DFT results

At the transition-state theory on r²SCAN+rVV10 level, the reaction C2H5* + H* → C2H6(g) (recombinative desorption) at two bonded surface atoms (Ga-C2H5 and As-H) on otherwise clean (110)-oriented GaAs surface (1.35 nm² surface cell) (remark: this method missed its lab check on barriers; a higher saddle may lie on the way) shows a log10[k(400 °C)/s⁻¹] of 2.3, a log10[k(550 °C)/s⁻¹] of 4.3 and a log10[k(700 °C)/s⁻¹] of 5.6.

At the transition-state theory on r²SCAN+rVV10 level, the reaction O-H* + InMe3 → O-InMe2* + CH4 (first ligand exchange) on germanium (100)-(2×1) surface passivated with one OH and one H per dimer, OH groups in a line on one side of the dimer row (1.28 nm² surface cell) (remark: this method missed its lab check on barriers) shows a base-10 logarithm of the rate constant (s⁻¹) at 400 °C, with the adsorbed state as the initial state of 7.9.

At the transition-state theory on r²SCAN+rVV10 level, the etch step (*N)2TiF2 + HF(g) + H2O(g) → (*N)TiF3 + *NH + H2O(g) (HF breaking the Ti-N back bond, with H2O as the proton's relay; once the site has reacted with 1 HF; Ti in place of the reacting Si atom; the site also has a dative bond to *NH2) on Si₃N₄(0001) (β phase) covered by NH₂ at 6.0 per nm² and NH at 6.0 per nm² (1.50 nm² surface cell) (remark: this method missed its lab check on barriers) shows a base-10 logarithm of the forward rate constant in s⁻¹ at 25 °C, with the adsorbed state as the initial state of -0.5, a base-10 logarithm of the forward rate constant in s⁻¹ at 250 °C, with the adsorbed state as the initial state of 4.6 and a base-10 logarithm of the forward rate constant in s⁻¹ at 600 °C, with the adsorbed state as the initial state of 7.3.

According to transition-state theory on HSE06-D3(BJ)//r²SCAN+rVV10 with a ωB97M-V cluster correction, the reaction O-VCl3* + H2O → O-VCl2(OH)* + HCl (co-reactant's ligand exchange; following O-H* + VCl4 → O-VCl3* + HCl; the grafted V is bonded to one O and one OH of the surface) on alpha-cristobalite SiO₂ (101) surface, single silanol coverage 4.9 /nm² (1.63 nm² surface cell) (remark: r2SCAN+rVV10 missed its lab check on barriers; the products lie above the transition state) has a base-10 logarithm of the rate constant (s⁻¹) at 400 °C, with the adsorbed state as the initial state of 6.8.